First-principles data

compound	system	method	remark	(d_1,2 − d<sub>bulk</sub>)/d<sub>bulk</sub> for cation planes numbered from the surface (mean over both sides of the slab) [%]	(d_2,3 − d<sub>bulk</sub>)/d<sub>bulk</sub> for cation planes numbered from the surface (mean over both sides of the slab) [%]	(d_3,4 − d<sub>bulk</sub>)/d<sub>bulk</sub> for cation planes numbered from the surface (mean over both sides of the slab) [%]	(d_4,5 − d<sub>bulk</sub>)/d<sub>bulk</sub> for cation planes numbered from the surface (mean over both sides of the slab) [%]
free-standing (110) slab of polar orthorhombic (Pca21) ZrO<sub>2</sub> with 8 cation layers	polarization axis c, lattice free to relax in plane, areas based on the as-cleaved geometry, adsorbate-free	r2SCAN+rVV10	this method missed its lab check	-18.1	8.1	-6.0	3.5
slab model of the tetragonal HfO<sub>2</sub> (100) surface (P42/nmc, free-standing, 8 cation layers)	indexing cell 3.6 Å × 3.6 Å × 5.2 Å, O-to-NH substitution density of 1 per 37 Å² per side	r2SCAN+rVV10	not checked against measurements; the film left that phase as it relaxed, and what it became depends on the search	-32.6	37.0	-26.0	31.8